DFT results

formula	case	theory	remark	result
formation of NH2NH* and HCl* from N2H4* and Cl* on the (001) facet of β-Mo2N terminated by both molybdenum and nitrogen	-	rev-vdW-DF2	this method missed its lab check; a lower minimum lies just before the saddle; no saddle, and the path may rise further	proposed-path barrier height with the reactants adsorbed far apart as the zero of energy 1.53 eV
O-covered Mo(110) (0.50 ML, threefold sites, 2×1)	surface Mo atom (bonded to O, H and 10 Mo; 1.2 Å below the adsorbate-free surface's top heavy atom) beside the adsorbed product of the step MeOH → OMe* + H* (MeOH dissociates at a bond to H), 0.89 nm⁻² coverage	PBEsol ΔSCF on r2SCAN+rVV10 geometries	the product may have lower forms	Mo 3d5/2 core-level binding energy relative to EF (calibrated against one experimental peak) 228.04 eV; Mo 3d5/2 binding energy shift relative to the substrate peak 0.15 eV
fluorine atom bound to the bare aluminum(111) surface	adsorbate density 0.91 nm^-2	RPBE	the same calculation in r2SCAN+rVV10 missed its lab check	E_slab+ads − E_slab − E_ads,free -4.95 eV; adsorption energy with respect to 1/2 F2(g) -3.97 eV
bromellite (BeO)	V_Be, q = -2, defect density 1×10²⁰ cm⁻³, without phonon-carrier scattering, orientational average	r2SCAN + T-matrix and Boltzmann transport	this method missed its lab check on dopants that give free carriers; the defect's scattering is probably a little low; a lower structure may have been missed; this charge state may not be the stable one	lattice thermal conductivity κL at 200 K 278 W/(m K); lattice thermal conductivity κL at 400 K 138 W/(m K); lattice thermal conductivity κL at 600 K 96.0 W/(m K)
F interstitial in amorphous InGaZnO4 (cooling rate 3 K/ps)	total charge -1, fluoride configuration, F bonded 2.12 Å from one In and 2.22 Å from another	r2SCAN	a learned potential made the glass	wavenumber of the highest harmonic normal mode of the defect in a frozen host 402 cm-1; Bader charge q_Bader of that F -0.80 e
h-BN	Ag_{i} defect	r2SCAN+rVV10	the spin is unsure; a lower state may be missing	number of unpaired spins in charge state +1 0.0; number of unpaired spins in charge state 0 1; number of unpaired spins in charge state -1 0.0; μ_Ag in the PAW sphere at defect charge state q = 0 0.30 μB
gaseous CH2OMe	name: methoxymethyl radical	ωB97M-V without VV10//ωB97X-D3(BJ)	not checked against measurements	static isotropic electronic polarizability α_iso 5.15 Å³
rock salt AlN with Zn on 8.33% of the cation sites and Si on 8.33% of the cation sites	stress-free, one quasi-random Al40Zn4Si4N48 cell	r2SCAN+rVV10	-	cell volume normalized per cation site 16.55 Å³